Calculated properties

With r²SCAN, we obtain for SrIrO3 (C2/c) an interband imaginary permittivity ε″ at 0.5 eV of 4.0, an interband imaginary permittivity ε″ at 0.75 eV of 0.16, an interband imaginary permittivity ε″ at 1 eV of 0.05, an interband imaginary permittivity ε″ at 1.25 eV of 0.16, an interband imaginary permittivity ε″ at 1.5 eV of 0.18 and an interband imaginary permittivity ε″ at 2 eV of 0.12.
Calculations on PtSn4 (P4/nbm) with r²SCAN yield an interband imaginary permittivity ε″ at 0.5 eV of 108, an interband imaginary permittivity ε″ at 0.75 eV of 73, an interband imaginary permittivity ε″ at 1 eV of 46, an interband imaginary permittivity ε″ at 1.25 eV of 47, an interband imaginary permittivity ε″ at 1.5 eV of 46 and an interband imaginary permittivity ε″ at 2 eV of 31.
With r²SCAN, we obtain for Ca2CuGa7 (P-4m2) an interband imaginary permittivity ε″ at 0.5 eV of 20, an interband imaginary permittivity ε″ at 0.75 eV of 35, an interband imaginary permittivity ε″ at 1 eV of 23, an interband imaginary permittivity ε″ at 1.25 eV of 25, an interband imaginary permittivity ε″ at 1.5 eV of 25 and an interband imaginary permittivity ε″ at 2 eV of 27.
Calculations on BaSrZrNbO6 (F-43m) with r²SCAN yield an interband imaginary permittivity ε″ at 3 eV of 0.29 and an interband imaginary permittivity ε″ at 5 eV of 2.9.
With r²SCAN, we obtain for LaRuSi3 (I4mm) an interband imaginary permittivity ε″ at 0.5 eV of 13, an interband imaginary permittivity ε″ at 0.75 eV of 24, an interband imaginary permittivity ε″ at 1 eV of 38, an interband imaginary permittivity ε″ at 1.25 eV of 27, an interband imaginary permittivity ε″ at 1.5 eV of 35 and an interband imaginary permittivity ε″ at 2 eV of 23.
Calculations on CrIr2Pd (R-3m) with r²SCAN yield an interband imaginary permittivity ε″ at 3 eV of 20 and an interband imaginary permittivity ε″ at 5 eV of 6.7.
With r²SCAN, we obtain for Eu2ZnGa (Fm-3m) an interband imaginary permittivity ε″ at 0.5 eV of 58, an interband imaginary permittivity ε″ at 0.75 eV of 39, an interband imaginary permittivity ε″ at 1 eV of 27, an interband imaginary permittivity ε″ at 1.25 eV of 27, an interband imaginary permittivity ε″ at 1.5 eV of 19 and an interband imaginary permittivity ε″ at 2 eV of 16.
With r²SCAN, we obtain for Y2Ni3 (Cmce) an interband imaginary permittivity ε″ at 0.5 eV of 70, an interband imaginary permittivity ε″ at 0.75 eV of 48, an interband imaginary permittivity ε″ at 1 eV of 40, an interband imaginary permittivity ε″ at 1.25 eV of 32, an interband imaginary permittivity ε″ at 1.5 eV of 30 and an interband imaginary permittivity ε″ at 2 eV of 25.
With r²SCAN, we obtain for SrAu6Ge3 (R3) an interband imaginary permittivity ε″ at 0.5 eV of 86, an interband imaginary permittivity ε″ at 0.75 eV of 44, an interband imaginary permittivity ε″ at 1 eV of 37, an interband imaginary permittivity ε″ at 1.25 eV of 30, an interband imaginary permittivity ε″ at 1.5 eV of 25 and an interband imaginary permittivity ε″ at 2 eV of 24.
Calculations on NbAu (Cmme) with r²SCAN yield an interband imaginary permittivity ε″ at 3 eV of 15 and an interband imaginary permittivity ε″ at 5 eV of 9.9.
Calculations on Ca2Ir3CuSi4 (P-4m2) with r²SCAN yield an interband imaginary permittivity ε″ at 0.5 eV of 86, an interband imaginary permittivity ε″ at 0.75 eV of 57, an interband imaginary permittivity ε″ at 1 eV of 47, an interband imaginary permittivity ε″ at 1.25 eV of 40, an interband imaginary permittivity ε″ at 1.5 eV of 25 and an interband imaginary permittivity ε″ at 2 eV of 10.
Calculations on PdPtIn2 (Fm-3m) with r²SCAN yield an interband imaginary permittivity ε″ at 0.5 eV of 33, an interband imaginary permittivity ε″ at 0.75 eV of 7.4, an interband imaginary permittivity ε″ at 1 eV of 3.8, an interband imaginary permittivity ε″ at 1.25 eV of 2.5, an interband imaginary permittivity ε″ at 1.5 eV of 1.7 and an interband imaginary permittivity ε″ at 2 eV of 5.8.
With r²SCAN, we obtain for Sr2Ag3InSn4 (P-4m2) an interband imaginary permittivity ε″ at 3 eV of 15 and an interband imaginary permittivity ε″ at 5 eV of 4.6.
Calculations on Ba4InP4 (P42/nmc) with r2SCAN+rVV10 yield an interband imaginary permittivity ε″ at 3 eV of 5.6 and an interband imaginary permittivity ε″ at 5 eV of 8.4.
Calculations on LaMgIrZn2 (Imm2) with r²SCAN yield an interband imaginary permittivity ε″ at 0.5 eV of 83, an interband imaginary permittivity ε″ at 0.75 eV of 77, an interband imaginary permittivity ε″ at 1 eV of 44, an interband imaginary permittivity ε″ at 1.25 eV of 29, an interband imaginary permittivity ε″ at 1.5 eV of 24 and an interband imaginary permittivity ε″ at 2 eV of 15.
Calculations on HfTi5Fe4 (P4/mmm) with r²SCAN yield an interband imaginary permittivity ε″ at 0.5 eV of 53, an interband imaginary permittivity ε″ at 0.75 eV of 35, an interband imaginary permittivity ε″ at 1 eV of 31, an interband imaginary permittivity ε″ at 1.25 eV of 27, an interband imaginary permittivity ε″ at 1.5 eV of 26 and an interband imaginary permittivity ε″ at 2 eV of 33.
With r²SCAN, we obtain for Sr2Pt3Ga4Al (P-4m2) an interband imaginary permittivity ε″ at 0.5 eV of 59, an interband imaginary permittivity ε″ at 0.75 eV of 43, an interband imaginary permittivity ε″ at 1 eV of 30, an interband imaginary permittivity ε″ at 1.25 eV of 27, an interband imaginary permittivity ε″ at 1.5 eV of 19 and an interband imaginary permittivity ε″ at 2 eV of 14.
With r2SCAN+rVV10, we obtain for Rb4Ag3Cl10 (I4/mmm) an interband imaginary permittivity ε″ at 3 eV of 0.19 and an interband imaginary permittivity ε″ at 5 eV of 0.03.
With r²SCAN, we obtain for CaZn2Si2 (I4/mmm) an interband imaginary permittivity ε″ at 0.5 eV of 8.8, an interband imaginary permittivity ε″ at 0.75 eV of 6.0, an interband imaginary permittivity ε″ at 1 eV of 6.9, an interband imaginary permittivity ε″ at 1.25 eV of 9.8, an interband imaginary permittivity ε″ at 1.5 eV of 13 and an interband imaginary permittivity ε″ at 2 eV of 24.
With r²SCAN, we obtain for TiPd4Au2 (C2/m) an interband imaginary permittivity ε″ at 3 eV of 15 and an interband imaginary permittivity ε″ at 5 eV of 5.4.
With r²SCAN, we obtain for CaAlAs (Cmcm) an interband imaginary permittivity ε″ at 0.5 eV of 3.8, an interband imaginary permittivity ε″ at 0.75 eV of 2.2, an interband imaginary permittivity ε″ at 1 eV of 2.1, an interband imaginary permittivity ε″ at 1.25 eV of 1.9, an interband imaginary permittivity ε″ at 1.5 eV of 2.8 and an interband imaginary permittivity ε″ at 2 eV of 4.9.
Calculations on La4PdPTe2 (P2/m) with r2SCAN+rVV10 yield an interband imaginary permittivity ε″ at 3 eV of 6.2 and an interband imaginary permittivity ε″ at 5 eV of 8.9.
Calculations on Tl3CuTe2Se6 (C2/m) with r2SCAN+rVV10 yield an interband imaginary permittivity ε″ at 3 eV of 17 and an interband imaginary permittivity ε″ at 5 eV of 3.5.
Calculations on V2RhPtH (P4/mmm) with r²SCAN yield an interband imaginary permittivity ε″ at 0.5 eV of 35, an interband imaginary permittivity ε″ at 0.75 eV of 29, an interband imaginary permittivity ε″ at 1 eV of 29, an interband imaginary permittivity ε″ at 1.25 eV of 31, an interband imaginary permittivity ε″ at 1.5 eV of 39 and an interband imaginary permittivity ε″ at 2 eV of 41.